Computed values

SiO2(101) (α-cristobalite, 4.9 single silanols/nm²), reaction O-H* + Si(OMe)4 → O-Si(OMe)3* + MeOH (first ligand exchange), 1.63 nm² supercell
functional: r2SCAN+rVV10
E_HOMO (slab, vs. vacuum, after reaction, any gas product removed): -7.29 eV
slab ε_LUMO referenced to the vacuum level (after the step, any evolved gas removed): -1.00 eV
outward dipole of the supercell after the reaction and removal of any gaseous by-product, minus that of the pre-reaction surface: 0.55 e Å